Q: What does GGA-PBE give for a (110)-oriented surface of cesium thallium iron fluoride Cs2TlFeF6 (#225) (9.9 Å slab)?
A: The mean distance to the nearest neighbour is 2.249 Å, the distance between the film's outermost nuclei is 9.004 Å and the shortest distance between two atoms is 1.907 Å.

Task: estimate the GGA-PBEsol result for the (11-20) surface of Y2CoAgSb2 (R3m) (4.6 Å film).
Answer: mean distance to the nearest neighbour 2.589 Å, distance between the film's outermost nuclei 3.019 Å and shortest distance between two atoms 2.393 Å

Q: What does GGA-PBEsol give for a (11-20)-oriented surface of lithium indium telluride LiInTe2 (#156) (9.0 Å slab)?
A: The mean distance to the nearest neighbour is 2.702 Å, the distance between the film's outermost nuclei is 7.785 Å and the shortest distance between two atoms is 2.624 Å.

Q: What does GGA-PBEsol give for a (010)-oriented surface of cobalt copper silicide CoCuSi2 (#26) (11.3 Å slab)?
A: The mean distance to the nearest neighbour is 2.291 Å, the distance between the film's outermost nuclei is 10.02 Å and the shortest distance between two atoms is 2.239 Å.

Task: estimate the DFT-LDA result for the (010) surface of BaSrCuO3 (Imm2) (8.0 Å film).
Answer: mean distance to the nearest neighbour 2.083 Å, distance between the film's outermost nuclei 6.321 Å and shortest distance between two atoms 1.852 Å

Q: What does GGA-PBEsol give for a (110)-oriented surface of mercury telluride HgTe (#216) (13.8 Å slab)?
A: The mean distance to the nearest neighbour is 2.774 Å, the distance between the film's outermost nuclei is 11.98 Å and the shortest distance between two atoms is 2.757 Å.

Task: estimate the r2SCAN meta-GGA result for the (001) surface of gamma-TiCu (P4/nmm) (17.5 Å film).
Answer: mean distance to the nearest neighbour 2.576 Å, distance between the film's outermost nuclei 15.74 Å and shortest distance between two atoms 2.538 Å

Q: What does GGA-PBE give for the ordered Zr0.5Ti0.5N(110) surface (#123) (6.7 Å slab)?
A: The mean distance to the nearest neighbour is 2.155 Å, the distance between the film's outermost nuclei is 4.629 Å and the shortest distance between two atoms is 2.014 Å.

Task: estimate the r2SCAN meta-GGA result for the ordered Ga0.5Al0.5As(11-20) surface (#160) (4.0 Å slab).
Answer: mean distance to the nearest neighbour 2.387 Å, distance between the film's outermost nuclei 2.469 Å and shortest distance between two atoms 2.383 Å

Task: estimate the r2SCAN meta-GGA result for the tetragonal scheelite BiVO4(001) surface (#88) (8.7 Å slab).
Answer: mean distance to the nearest neighbour 1.830 Å, distance between the film's outermost nuclei 7.507 Å and shortest distance between two atoms 1.675 Å

Q: What does GGA-PBEsol give for the LaCuOTe(100) surface (#129) (10.3 Å slab)?
A: The mean distance to the nearest neighbour is 2.415 Å, the distance between the film's outermost nuclei is 8.692 Å and the shortest distance between two atoms is 2.215 Å.

Task: estimate the DFT-LDA result for the (110) surface of FeNiS4 (P2/m) (5.4 Å film) (remark: doubtful).
Answer: mean distance to the nearest neighbour 2.160 Å, distance between the film's outermost nuclei 3.692 Å and shortest distance between two atoms 2.131 Å

Task: estimate the GGA-PBEsol result for the (11-20) surface of CrFeSeTe (P3m1) (7.7 Å film).
Answer: mean distance to the nearest neighbour 2.433 Å, distance between the film's outermost nuclei 6.882 Å and shortest distance between two atoms 2.337 Å

Task: estimate the GGA-PBEsol result for the Cd2AsCl(11-20) surface (#156) (6.7 Å slab).
Answer: mean distance to the nearest neighbour 2.552 Å, distance between the film's outermost nuclei 5.098 Å and shortest distance between two atoms 2.503 Å

Q: What does GGA-PBE give for a (110)-oriented surface of RuAl2 intermetallic (#139) (4.5 Å slab)?
A: The mean distance to the nearest neighbour is 2.585 Å, the distance between the film's outermost nuclei is 2.290 Å and the shortest distance between two atoms is 2.585 Å.

Task: estimate the PBE+D3(BJ) result for a nanosheet of tantalum tungsten sulfide TaWS4 (#51) (1 ML).
Answer: mean distance to the nearest neighbour 2.427 Å, height between the outermost atoms 3.145 Å, lattice constant a 3.245 Å and lattice constant b 5.633 Å